{"compound": "indium gallium zinc oxide (InGaZnO4)", "space_group": "P2/m, monoclinic", "system": "missing Ga atom, Ga and Zn ordered in rows, charge -2, spin 1/2, about Cs symmetry, nucleus: O with 2 Ga at 1.91 Å and 1 Zn at 1.99 Å, 2.59 Å from the atom with the most spin, mean of 2 alike", "method": "r2SCAN on HSE06 geometries", "remark": "this charge is never the stable one; a lower, rearranged state exists; the state is in doubt; in a test radical the isotropic part was over 25% off the all-electron value", "¹⁷O isotropic hyperfine coupling constant [MHz]": -7.20, "anisotropic ¹⁷O hyperfine coupling constant b (A∥ = a + 2b) [MHz]": -8.43}